Calculated properties

The band of the symmetric C-H stretch of CH3 bonded to Si (5 modes per cell) at the reacting site after the step O-H* + SiMe3(NMe2) → O-SiMe3* + HNMe2 on α-cristobalite SiO2(101) with 2.4 OSiMe3 and 2.4 OH per nm² (1.6 nm² cell) was studied in r2SCAN+rVV10 (remark: one of several forms of this termination; the product may have lower forms), where its average length of the stretching bonds equals 1.094 Å and its axial component of the bond's Cartesian interatomic force constant equals 30.0 eV/Å².

Within HISS, a H interstitial defect (H<sub>i</sub>) in magnesium oxide (net magnetization 0 μB (q = +1), 1 μB (q = 0)) (remark: one charge is never the lowest (negative U); one vibration describes it poorly; such values missed their lab check) is found to have a Huang–Rhys factor on the q = +1 potential energy surface, starting from the q = 0 structure of 23, a ħω_eff, charge state q = +1, along the +1/0 configuration coordinate of 222 meV, a ħω_eff, charge state q = 0, along the +1/0 configuration coordinate of 67 meV and a full width at half maximum of the emission band at 0 K for hole capture at charge 0 of 0.68 eV.

Within HSE06 on r2SCAN geometries, the P63mc phase of AlN incorporating 1.3×10²¹ Sc atoms per cm³ in place of 2.78% of its Al atoms (periodic neutral impurities, r2SCAN lattice of the undoped host, spin-orbit coupling neglected) (remark: not checked against measurements) is found to have a center of gravity of the scandium d level in the conduction band referenced to the valence band maximum of 6.42 eV, a lowest energy of the scandium d level in the conduction band, referenced to the top of the valence band of 6.02 eV, an upper edge of the Sc d level in the conduction band relative to the VBM of 6.73 eV, an occupied fraction of the conduction-band scandium d level of 0.0 % and a dopant (Sc) contribution to the Sc d level within the conduction band (CB) of 58 %.

The ligand transfer F* + In(CH3)3 → CH3* + InF(CH3)2, which hands CH3 to a top Al atom (originally bonded to 6 F) on six-coordinate site of α-AlF<sub>3</sub>(01-12) (1.92 nm^2 surface supercell) was studied in r2SCAN+rVV10, where its C-Al separation at the saddle point (bond formed in the reaction) equals 2.48 Å, its In-F separation at the saddle point (bond formed in the reaction) equals 2.27 Å, its r(In-C) at the TS, bond broken equals 2.29 Å, its r(F-Al) at the TS, bond broken equals 1.76 Å and its lower bound on ν‡, the imaginary frequency at the saddle point equals 163 cm-1.

Within DFT-LDA, zinc-blende AlN co-doped with 2.08% Si on the cation sublattice and 2.08% C on the anion sublattice (relaxed lattice parameters and positions (zero stress), one Al<sub>47</sub>SiCN<sub>47</sub> SQS, no configurational averaging) (remark: not checked against measurements) is found to have a lattice parameter a of 4.343 Å.

the reactant complex of the gas-phase ligand exchange Mo((CH3)3CN)2(N(CH3)2)2 + SiH2Cl2 → MoH((CH3)3CN)2(N(CH3)2) + SiHCl2N(CH3)2 (spin-zero state) was studied in ωB97X-D3(BJ), where its Mo-N internuclear distance for the bond broken in going from reactants to products equals 2.12 Å, its bond order (Mayer) of the Mo–N bond broken on going from reactants to products equals 0.56, its Si-H internuclear distance for the bond broken in going from reactants to products equals 1.47 Å, its bond order (Mayer) of the Si–H bond broken on going from reactants to products equals 0.92, its r_Mo–H (bond formed during the reaction) equals 3.33 Å and its Mayer bond order of the Mo–H bond formed in the reaction equals 0.00.

Within HSE06 hybrid DFT, substitutional C on the Si site complexed with substitutional Ti on the Si site (CSi–TiSi) in beta-silicon nitride (N↑ − N↓ equivalent to 1 μB at q = +1 and 0 μB at q = 0, higher-lying local minimum at q = 0) is found to have an offset ΔQ of the potential energy curve minima for charge states +1 and 0 of 1.30 amu^½ Å and a maximum ionic displacement between the +1 and 0 charge states of 0.16 Å.

The etch step (*Si)2(*SiH)Si• + CH3F(g) → (*Si)2(*SiH)SiF + CH3(g) (the dangling bond taking F from CH3F) on hydrogen-passivated Si(100)-2×1 surface with one hydrogen atom on each dimer atom (supercell cross-section 1.18 nm²) was studied in HSE06-D3(BJ)//r2SCAN+rVV10 with a CCSD(T) cluster correction (remark: not checked against measurements), where its initial-state adsorption energy E<sub>ad</sub> (negative for binding) equals -0.20 eV, its energy of reaction for infinitely separated reactants and products equals -0.99 eV, its reaction energy before product desorption (relative to isolated reactants) equals -1.12 eV and its energy required to desorb the volatile reaction product equals 0.13 eV.

Within HSE06 on r2SCAN geometries, an O atom (bonded to 3 Ga; 3.46 Å from the defect) at an O vacancy with one H 2.2 Å away (charge -1; as H on metal; the missing O was bonded to 3 Ga; the metals nearest to the vacant site are Ga at 1.5 Å, Ga at 1.6 Å, Ga at 2.2 Å, In at 3.2 Å and Ga at 3.4 Å) in amorphous In-Ga-O with In:Ga = 1:5 (remark: such values missed their lab check; a learned potential made the glass; metals trap two of the electrons, and in HSE06 such forms are almost never as stable as charge +1) is found to have a ¹⁷O C_Q of 5.34 MHz.

an O dangling bond (one Si back-bond) near the a-SiO<sub>2</sub>/1L-MoS<sub>2</sub> interface (depth in a-SiO<sub>2</sub> = 1.1 Å, relative to interface 1) was studied in TASK (remark: one site in one model; one charge is only metastable; includes a wider rearrangement of the stack; the defect moves or rebonds away from this site; the same calculation in HSE06 missed its lab check), where its +1/0 transition energy above the valence-band top of single-layer MoS<sub>2</sub> equals -0.78 eV and its +1/-1 transition energy above the valence-band top of single-layer MoS<sub>2</sub> equals -0.66 eV.

cyclo[CHCHCHCHCHCHCHCH]/η2-CuAl(001), Al/Cu termination, axes b < c < a was studied in rev-vdW-DF2 (remark: this method missed its lab check on binding energies), where its harmonic ΔG<sub>ads</sub> at 200 °C, 10 Pa equals -1.13 eV, its harmonic ΔG<sub>ads</sub> at 300 °C, 10 Pa equals -0.86 eV and its harmonic ΔG<sub>ads</sub> at 400 °C, 10 Pa equals -0.58 eV.

The O atom (of those within 4 Å) whose 1s level changes most at an O vacancy (charge +2) in amorphous Ga-Zn-O with Ga:Zn = 2:1 was studied in LAK with a full core hole on r2SCAN geometries (remark: such values missed their lab check; a learned potential made the glass; some sites include a lasting rearrangement of the glass), where its O K-edge XAS onset shift vs. the same atom without the defect (mean of 34 sites) equals -0.02 eV, its shift of the O K-edge absorption threshold with respect to the same atom in the absence of the defect, minimum across 34 sites equals -1.39 eV, its displacement of the oxygen K-edge absorption threshold energy from the same atom's defect-free value, maximum over 34 sites equals 0.66 eV, its site-to-site variation in the shift of the oxygen K-edge onset (1σ, 34 sites) equals 0.45 eV, its site-averaged O K-edge onset shift ΔE<sub>onset</sub> for O bonded to 2 Ga and 1 Zn (14 sites, relative to the same atom in the defect-free cell) equals -0.04 eV and its site-averaged O K-edge onset shift ΔE<sub>onset</sub> for O bonded to 2 Ga and 2 Zn (3 sites, relative to the same atom in the defect-free cell) equals 0.37 eV.